Simulation summary

monoclinic Ta6S(10-1)/tetragonal Zr3GeO8(001) was studied in r2SCAN+rVV10 (remark: this method failed a lab check: work of separation), where its work of separation (WoS) equals 2.44 J m-2.
tetragonal AlInAs2(112) [zincblende (110)]/tetragonal InGaP2(100) [zincblende (110)], fit 3 was studied in r2SCAN+rVV10, where its interfacial separation energy per unit area equals 1.79 J m-2, its minimum atom–atom separation across the interface equals 2.37 Å and its interface dipole equals -0.27 eV.